{"compound": "the reaction CpH* → (Cp)* + H* on Al/Ni-terminated NiAl(110)", "method": "harmonic transition-state theory on optB88-vdW//rev-vdW-DF2", "remark": "the same calculation in rev-vdW-DF2 missed its lab check on barriers", "base-10 logarithm of the forward reaction rate constant in s⁻¹ at 200 °C": 10.4, "base-10 logarithm of the forward reaction rate constant in s⁻¹ at 300 °C": 11.1, "base-10 logarithm of the forward reaction rate constant in s⁻¹ at 400 °C": 11.7, "log₁₀(k_−1/s⁻¹), reverse step, per site with θ = 1 for each reacting adsorbate, T = 300 °C": 7.7, "log10 γ at 300 °C, γ = reaction probability per gas-surface collision": -2.4}
{"compound": "amorphous InGaZnO4 (cooled at 3 K/ps)", "system": "In atom (bonded to 5 O at 2.07 to 2.24 Å), defect-free, quenched sample 2", "method": "r2SCAN with semicore states", "remark": "such values missed their lab check, which had only other elements; a learned potential made the glass", "indium-115 quadrupolar coupling C_Q [MHz]": -214}
{"compound": "tetragonal WSi2", "space_group": "I4/mmm, No. 139", "system": "lithium interstitial migration", "method": "r2SCAN", "remark": "not checked against measurements", "activation energy for migration within the (001) plane [eV]": 2.31, "upper bound on the 3D migration barrier [eV]": 3.31}
{"compound": "bare monoclinic HfO2(001)", "system": "surface Hf atom (bonded to 5 O, and to O of the adsorbate; 0.8 Å below the adsorbate-free surface's top heavy atom) beside reacted O3 (split into O2 (on Hf) and O (on Hf and O)), coverage 0.95 per nm²", "method": "HSE06 ΔSCF on r2SCAN+rVV10 geometries", "remark": "its lab check passed, but had no case like this; the surface is metastable, as it has a lower form; its calibration, in a metal, may not carry over; other products may be lower; less sure for a transition metal in a compound", "Hf 4f7/2 BE (vs. E_vac of the adsorbate-free surface, one-point calibration to experiment) [eV]": 22.08}
{"compound": "bare CoSi2(111), ending in a Si-Co-Si trilayer", "system": "surface Co atom (bonded to 7 Si, and to 2 C of the adsorbate; 0.6 Å below the adsorbate-free surface's top heavy atom) beside intact adsorbed C2H2, coverage 0.91 per nm²", "method": "r2SCAN+rVV10", "smallest bonded Co–Si distance [angstrom]": 2.26, "distance from Co to its farthest bonded Si neighbor [angstrom]": 2.41, "Co–C bond length to the adsorbate [angstrom]": 2.08}
{"compound": "zinc-blende AlP", "system": "silicon atom occupying an aluminum lattice site, best-case growth conditions for incorporation, μ_Si = -0.25 eV and μ_Al = -1.38 eV with the elemental standard states as zero", "method": "r2SCAN with HSE06 band edges", "remark": "not checked against measurements", "defect formation energy of the +1 charge state for EF at the valence band edge [eV]": -1.25, "defect formation energy at mid-gap [eV]": -0.11}
{"compound": "hydroxylated α-Al2O3(0001), with 15.3 bridging OH per nm²", "system": "reaction O-H* + MoF6 → O-MoF5* + HF (first ligand exchange), 1.37 nm² cell", "method": "HSE06-D3(BJ)//r2SCAN+rVV10", "remark": "r2SCAN+rVV10 missed its lab check on barriers", "barrier height with respect to an intermediate [eV]": 0.14, "transition-state energy relative to the separated reactants [eV]": -0.53, "backward barrier from an intermediate [eV]": 0.86, "Ea,overall incl. desorption (largest energy increase from any state to a later one) [eV]": 0.64}
{"compound": "cubic Al", "space_group": "Fm-3m, No. 225", "system": "O_i–P_Al defect pair, supercell size: 108 sites", "method": "r2SCAN", "remark": "not checked against measurements", "Eb of the most stable configuration found (Eb > 0 for attraction) [eV]": 0.125}
{"compound": "otherwise H-terminated Si(001)-(2×1)", "system": "reaction H2O(g) → OH* + H* (dissociative adsorption) at the two atoms of one dimer (bare Si and bare Si), slab model with a 2.36 nm² lateral cell", "method": "transition-state theory on HSE06-D3(BJ)//r2SCAN+rVV10 with a ωB97M-V cluster correction", "remark": "r2SCAN+rVV10 missed its lab check on barriers", "log10 of the number of barrier crossings per second per free site from the gas at 1 Torr, 800 °C": 4.6, "log10 of the number of barrier crossings per second per free site from the gas at 1 Torr, 1000 °C": 4.3, "common logarithm of the rate constant in s⁻¹ for the adsorbed reactant to cross the barrier at 400 °C": 10.6, "common logarithm of the rate constant in s⁻¹ for the adsorbed reactant to cross the barrier at 600 °C": 11.0, "common logarithm of the rate constant in s⁻¹ for the adsorbed reactant to cross the barrier at 800 °C": 11.3, "common logarithm of the rate constant in s⁻¹ for the adsorbed reactant to cross the barrier at 1000 °C": 11.5}
{"compound": "Cl-adsorbed W(110) (θ = 7.1 Cl/nm², initially adsorbate-free surface)", "system": "reaction 1/2 Cl2(g) → Cl(surface), periodic surface cell, 0.85 nm² in area", "method": "RPBE//r2SCAN+rVV10", "remark": "r2SCAN+rVV10 missed its lab check", "mean reaction energy between zero coverage and this coverage [eV]": -2.18, "mean ΔE_rxn from 4.7 nm⁻² up to this coverage [eV]": -1.89}
{"compound": "pair of neutral Ar and Cr atoms in vacuum", "system": "lowest electronic state found, relative to the separated-atom limit", "method": "scalar-relativistic ωB97M-V", "remark": "not checked against measurements", "interatomic potential at 1.1 Å [eV]": 51.76, "interatomic potential at 1.2 Å [eV]": 35.26, "interatomic potential at 1.3 Å [eV]": 24.18, "interatomic potential at 1.4 Å [eV]": 16.54, "interatomic potential at 1.5 Å [eV]": 11.26, "interatomic potential at 1.6 Å [eV]": 7.638}
{"compound": "GaAs(110) with one OH on each surface Ga atom and one H on each surface As atom", "system": "surface O atom (bonded to H and Ga, and to Hf of the adsorbate; level with the adsorbate-free surface's top heavy atom) beside the adsorbed product of the step O-H* + HfCl4 → O-HfCl3* + HCl, surface concentration Γ = 0.74 nm⁻²", "method": "r2SCAN+rVV10", "remark": "the surface is metastable, as it has a lower form; the product may have lower forms", "bond distance R(O–H) [angstrom]": 0.97, "bond distance R(O–Ga) [angstrom]": 1.88, "O–Hf bond length to the adsorbate [angstrom]": 2.25}
{"compound": "the gas-phase dissociation PtF2 → PtF + F", "method": "ωB97M-V//ωB97X-D3(BJ)", "remark": "not checked against measurements", "dissociation energy at 0 K [eV]": 4.37}
{"compound": "amorphous phase of In-Ga-Zn-O with 1:1:2 cation stoichiometry", "system": "O atom (bonded to 2 In, 1 Ga and 1 Zn; 2.74 Å from the defect) at interstitial H (charge +1; as a hydroxyl; nearest metals In at 2.5 Å, Zn at 2.5 Å, Zn at 2.5 Å, Ga at 2.9 Å and In at 3.2 Å)", "method": "LAK on r2SCAN geometries", "remark": "such values missed their lab check; a learned potential made the glass", "¹⁷O quadrupole coupling constant (C_Q) [MHz]": -3.38}
{"compound": "gas-phase electron-impact dissociative ionization SiFCl2Br + e⁻ → F⁺ + SiCl2Br + 2e⁻", "method": "CCSD(T)//ωB97X-D3(BJ)", "remark": "not checked against measurements", "thermodynamic threshold (T = 0 K) [eV]": 23.92}
{"compound": "a-Ga-Zn-O (cation ratio Ga:Zn = 1:2)", "system": "Zn atom (with a share of the trapped electrons; neighbours O at 1.97, 2.02 and 2.18 Å; nearest metal Zn at 2.45 Å; 1.6 Å from the defect) at an O vacancy holding one H (charge -1; as H on metal; the missing O was bonded to 1 Ga and 3 Zn; nearest metals Zn at 1.5 Å, Zn at 1.6 Å, Zn at 1.8 Å, Zn at 2.0 Å and Zn at 3.3 Å)", "method": "r2SCAN", "remark": "such values missed their lab check; a learned potential made the glass; metals trap two of the electrons, and in HSE06 such forms are almost never as stable as charge +1", "C_Q(⁶⁷Zn) [MHz]": -20.9, "electric field gradient asymmetry parameter": 0.78}
{"compound": "the aqueous cleavage of the B-N bond of B(OH)2-NHSiH3 (a cluster model of SiBN) by acid hydrolysis with H3O⁺", "system": "3 further explicit waters, etchant at 1 mol/L, associative path", "method": "LC-ωPBE-D3(BJ)/SMD//B3LYP-D4", "remark": "this method missed its lab check; the change with temperature is unreliable", "base-10 logarithm of the per-bond Eyring rate in s⁻¹ at 80 °C and an etchant concentration of 1 mol L⁻¹": 3.2, "base-10 logarithm of the per-bond Eyring rate in s⁻¹ at 160 °C and an etchant concentration of 1 mol L⁻¹": 3.4}
{"compound": "the aqueous equilibrium [Zn(H2O)6]²⁺ + NO2⁻ ⇌ [Zn(NO2)(H2O)4]⁺ + 2 H2O", "system": "ligand, in any protonation state: nitrite", "method": "ωB97M-V/SMD//B3LYP-D4 with no outer waters", "remark": "this method missed its lab check; the method's mean absolute error on like measurements is 8.1 log units", "decadic logarithm of the complexation constant at 25 °C": 4.9, "ΔG°_rxn(25 °C) [kJ mol⁻¹]": -27.7}
{"compound": "tetragonal Ta", "space_group": "P42/mnm, No. 136", "system": "cobalt interstitial migration", "method": "r2SCAN", "Bader charge on Co in the most stable configuration [e]": -1.48, "magnetic moment of Co in the lowest-energy state [μB]": 0.0, "relaxation volume in the lowest-energy state [Å^3]": 11.9, "minimum Co-Ta distance in the ground state [angstrom]": 2.20}
{"compound": "gas-phase DI channel e⁻ + LaCl2 → 2e⁻ + LaCl⁺ + Cl", "method": "CCSD(T)//ωB97X-D3(BJ)", "remark": "not checked against measurements", "thermodynamic threshold (T = 0 K) [eV]": 10.86}
{"compound": "gaseous BMe", "system": "name: methylboron", "method": "ωB97M-V without VV10//ωB97X-D3(BJ)", "remark": "not checked against measurements", "electronic contribution to the mean static polarizability [Å^3]": 5.38}
{"compound": "gas-phase dissociative electron attachment e⁻ + SiMe2(vinyl) → SiMe2⁻ + C2H3", "method": "r2SCAN-D4//ωB97X-D3(BJ)", "remark": "not checked against measurements", "thermodynamic threshold (T = 0 K) [eV]": 2.59}
{"compound": "hydroxylated α-cristobalite SiO2(101) (single silanols, 4.9 OH/nm²)", "system": "O atom (in C2H8AlHfO3; bonded to H and Hf; accepting an H bond from O) of the adsorbed product of the step Hf-O-H* + AlMe3 → Hf-O-AlMe2* + CH4 (earlier: HfCl4 binds at O-H and loses Cl as HCl, then H2O replaces the grafted group's Cl with OH, releasing HCl (three times)), surface concentration Γ = 0.61 nm⁻²", "method": "r2SCAN ΔSCF on r2SCAN+rVV10 geometries", "remark": "not checked against measurements; the product may have lower forms", "O 1s binding energy shift relative to O bonded to 2 H in gas-phase H2O [eV]": -1.96, "O 1s initial-state shift vs. O bound to 2 H in H2O(g) [eV]": 0.60, "final-state contribution to the O 1s core-level shift relative to O bonded to 2 H in gas-phase H2O [eV]": -2.56}
{"compound": "zinc blende ZnO with Sr on 4.17% of the cation sites", "system": "stress-free, one quasi-random Zn46Sr2O48 cell", "method": "r2SCAN", "remark": "not checked against measurements", "energy referenced to the wurtzite polymorph [meV per formula unit]": 20.6}